GGA-PBEsol predicts that theta-Al2Cu (I4/mcm, #140) (biaxial ε_∥ = +3%, (001) plane) has a lattice strain Δd/d_0 of the (001) planes of -1.702 %.
GGA-PBE gives Fe2CoPd (P4/mmm) (-3.6% biaxial strain in the (001) plane) a lattice strain Δd/d_0 of the (001) planes of 4.891 %.
rev-vdW-DF2 gives Mn4SeTe3 (P4mm) (-0.5% biaxial strain in the (001) plane) a lattice strain Δd/d_0 of the (001) planes of 0.468 %.
GGA-PBEsol gives Ruddlesden–Popper Sr3Co2O5Cl2 (biaxial ε_∥ = +2%, (001) plane) a lattice strain Δd/d_0 of the (001) planes of -2.726 %.
GGA-PBE predicts that CaPbTe2 (P4/mmm) (+0.8% biaxial strain in the (001) plane) has a lattice strain Δd/d_0 of the (001) planes of -0.184 %.
GGA-PBEsol predicts that ZrCd2 (I4/mmm, #139) (biaxial ε_∥ = +1.5%, (001) plane) has a lattice strain Δd/d_0 of the (001) planes of -1.801 %.
PBE+D3(BJ) predicts that lithium formate monohydrate (LiCH3O3) (biaxial ε_∥ = -0.5%, (001) plane) has a lattice strain Δd/d_0 of the (001) planes of 0.394 %.
PBE+D3(BJ) gives alpha-tin monoxide (biaxial ε_∥ = -1.6%, (001) plane) a lattice strain Δd/d_0 of the (001) planes of 1.034 %.
GGA-PBEsol predicts that MgZnO2 (P4/mmm, #123) (biaxial ε_∥ = -1.5%, (001) plane) has a lattice strain Δd/d_0 of the (001) planes of 1.364 %.
r²SCAN gives PdPb2 (I4/mcm, #140) (biaxial ε_∥ = -0.5%, (001) plane) a lattice strain Δd/d_0 of the (001) planes of 0.538 %.
GGA-PBEsol predicts that Ga6InAlN8 (P-42m, #111) (biaxial ε_∥ = -1%, (001) plane) has a lattice strain Δd/d_0 of the (001) planes of 1.139 %.
r²SCAN predicts that MoWO6 (P4mm) (+1.5% biaxial strain in the (001) plane) has a lattice strain Δd/d_0 of the (001) planes of -1.390 %.